Simulation summary

| Formula | Space group | System | Method | Bader partial charge q on one arsenic atom lying 3.9 Å from the defect center [e] | Bader partial charge q on one arsenic atom lying 4.0 Å from the defect center [e] | Average partial charge from Bader analysis of 2 arsenic atoms 4.1 Å away from the defect center [e] | Average partial charge from Bader analysis of 2 arsenic atoms 5.0 Å away from the defect center [e] |
|---|---|---|---|---|---|---|---|
| zinc-blende GaAs | F-43m | interstitial N, charge -1 | r²SCAN | -0.67 | -0.61 | -0.66 | -0.67 |